First-principles data

We ran PET-MAD-S 1.6 (machine-learned potential) on 2H-ZnS (+2% isotropic strain within the (0001) plane) and found that its E_strain is 7.167 meV per atom and its average of the two in-plane principal stresses (tension taken as positive) is 2.864 GPa.
We ran Stillinger-Weber (force field) on Zn2SSe in R3m, no. 160 (ε_[0001] = +0.8%, uniaxial) and found that its E_strain is 0.473 meV per atom and its uniaxial stress (tension positive) is 0.889 GPa.
When Hf2CN in P4/mmm, no. 123 (-1.6% isotropic strain within the (001) plane) is calculated with revTPSS (remark: doubtful), the E_strain is 13.47 meV per atom.
When Sc2InAlN4 in Pmmm, no. 47 (-1.5% isotropic strain within the (001) plane) is calculated with PET-OMat-S (machine-learned potential), the E_strain is 6.917 meV per atom and the average of the two in-plane principal stresses (tension taken as positive) is -6.741 GPa.
When Sc2TiSiO7 in Cm, no. 8 (ε_[100] = +1%, uniaxial) is calculated with MACE-MPA-0 (machine-learned potential), the E_strain is 0.775 meV per atom and the uniaxial stress (tension positive) is 1.941 GPa.
We ran DFT (r2SCAN) on HfGe3O8 in Cmmm (-3.6% biaxial strain in the (001) plane, other dimensions held) and found that its E_strain is 49.29 meV per atom and its average of the two in-plane principal stresses (tension taken as positive) is -23.20 GPa.
When TaW in Cmmm, no. 65 (-1.2% isotropic strain within the (100) plane) is calculated with CHGNet 0.3.0 (machine-learned potential), the E_strain is 2.372 meV per atom and the average of the two in-plane principal stresses (tension taken as positive) is -1.920 GPa.
We ran DFT-PBEsol on BaPbZr2O6 in Pmm2, no. 25 (ε_[010] = +1%, uniaxial) and found that its E_strain is 0.978 meV per atom and its uniaxial stress (tension positive) is 2.203 GPa.
We ran MACE-MPA-0 (machine-learned potential) on Hf5C4N in R-3m, no. 166 (+2.4% isotropic strain within the (0001) plane) and found that its E_strain is 25.82 meV per atom and its average of the two in-plane principal stresses (tension taken as positive) is 13.14 GPa.
When Mg2ZnHgSTe3 in Pmm2, no. 25 (+1% biaxial strain parallel to (001), zero out-of-plane strain) is calculated with MACE-MPA-0 (machine-learned potential), the E_strain is 1.574 meV per atom and the average of the two in-plane principal stresses (tension taken as positive) is 0.794 GPa.
We ran DFT (r2SCAN) on In3PAs2 in Pmm2, no. 25 (-2% isotropic strain within the (001) plane) and found that its E_strain is 6.006 meV per atom and its average of the two in-plane principal stresses (tension taken as positive) is -1.784 GPa.
We ran MACE-MPA-0 (machine-learned potential) on FeCoNi in Amm2, no. 38 (+3% isotropic strain within the (001) plane) and found that its E_strain is 18.21 meV per atom and its average of the two in-plane principal stresses (tension taken as positive) is 8.013 GPa.
We ran PET-OMAD-S (machine-learned potential) on AgAl3 in P4/mmm, no. 123 (-3% biaxial strain parallel to (001), zero out-of-plane strain) and found that its E_strain is 21.05 meV per atom and its average of the two in-plane principal stresses (tension taken as positive) is -7.562 GPa.
We ran MACE-MPA-0 (machine-learned potential) on Mn3SnN in R-3m (+1.6% biaxial strain in the (0001) plane) (remark: doubtful) and found that its E_strain is 3.590 meV per atom and its average of the two in-plane principal stresses (tension taken as positive) is 2.863 GPa.
When CdMnO2 in C2/m, no. 12 (ε_[100] = -0.8%, uniaxial) is calculated with PET-OMat-S (machine-learned potential) (remark: doubtful), the E_strain is 0.372 meV per atom and the uniaxial stress (tension positive) is -1.132 GPa.
When Zn3SSeTe in Cm, no. 8 (ε_[010] = -1.6%, uniaxial) is calculated with DFT-PBE, the E_strain is 1.643 meV per atom and the uniaxial stress (tension positive) is -1.230 GPa.
When HgSnCO in R3m, no. 160 (shear strain of +5.4% between the [1-100] and [0001] directions) is calculated with PBE+D3, the E_strain is 5.489 meV per atom and the stress in shear is 1.794 GPa.
We ran PET-OMat-S (machine-learned potential) on Ta in Im-3m, no. 229 (+1.5% isotropic strain within the (110) plane) and found that its E_strain is 4.187 meV per atom and its average of the two in-plane principal stresses (tension taken as positive) is 2.526 GPa.
We ran DFT-PBE on CdZnO2 in P-4m2, no. 115 (-1% isotropic strain within the (100) plane) and found that its E_strain is 1.566 meV per atom and its average of the two in-plane principal stresses (tension taken as positive) is -1.577 GPa.
When GeSiC2 in P-6m2 (-0.75% biaxial strain in the (0001) plane) is calculated with r2SCAN+rVV10, the E_strain is 3.764 meV per atom and the average of the two in-plane principal stresses (tension taken as positive) is -5.274 GPa.
When Fe4Co in Fmmm, no. 69 (ε_[100] = +3%, uniaxial) is calculated with PET-OMat-S (machine-learned potential), the E_strain is 4.360 meV per atom and the uniaxial stress (tension positive) is 3.946 GPa.
When a two-dimensional crystal of GeS (+0.5% in-plane biaxial strain) is calculated with DFT-PBE (remark: doubtful: it relaxed to a cell whose proportions differ from the given one's by over 8%), the E_strain is 0.262 meV per atom and the mean normal membrane stress (tension positive) is 0.214 N/m.
When a sheet of ZrPtS4 (+1.6% uniaxial strain along a shortest lattice vector) is calculated with GFN1-xTB (tight binding), the E_strain is 1.611 meV per atom and the uniaxial membrane stress (negative in compression) is 0.861 N/m.
We ran MACE-MPA-0 (machine-learned potential) on Mn3Ag2Cu5 in P4/mmm (+1.6% biaxial strain in the (001) plane) and found that its E_strain is 0.149 meV per atom and its average of the two in-plane principal stresses (tension taken as positive) is 0.063 GPa.
When NaZnAs in P4/nmm, no. 129 (+0.75% isotropic strain within the (001) plane) is calculated with DFT-PBEsol, the E_strain is 0.493 meV per atom and the average of the two in-plane principal stresses (tension taken as positive) is 0.716 GPa.
When γ-TiFeH2 in Cmmm, no. 65 (-2.4% biaxial strain parallel to (001), zero out-of-plane strain) is calculated with CHGNet 0.3.0 (machine-learned potential), the E_strain is 10.82 meV per atom and the average of the two in-plane principal stresses (tension taken as positive) is -10.40 GPa.
When Fe7CoNi6 in P4/mmm, no. 123 (ε_[001] = +2.4%, uniaxial) is calculated with MEAM (force field), the E_strain is 4.563 meV per atom and the uniaxial stress (tension positive) is 5.367 GPa.
When sulvanite-type Cu3TaSe4 in P-43m (-1.5% uniaxial strain along [111]) is calculated with PET-OMat-S (machine-learned potential), the E_strain is 0.647 meV per atom and the uniaxial stress (tension positive) is -0.603 GPa.
We ran MEAM (force field) on Pd3Ni5 in Pm, no. 6 (-1.2% isotropic strain within the (001) plane) and found that its E_strain is 4.556 meV per atom and its average of the two in-plane principal stresses (tension taken as positive) is -4.962 GPa.
When Ti4AlN3 in P63/mmc (-2.4% uniaxial strain along [11-20]) is calculated with DFT-PBE, the E_strain is 7.078 meV per atom and the uniaxial stress (tension positive) is -8.450 GPa.
When KNi2In9 in P6/mmm, no. 191 (+1% isotropic strain within the (11-20) plane) is calculated with PET-OMat-S (machine-learned potential), the E_strain is 0.900 meV per atom and the average of the two in-plane principal stresses (tension taken as positive) is 0.561 GPa.
When Zr2Ni in I4/mcm (+2.4% biaxial strain in the (001) plane, other dimensions held) is calculated with PET-OMat-S (machine-learned potential), the E_strain is 17.00 meV per atom and the average of the two in-plane principal stresses (tension taken as positive) is 5.926 GPa.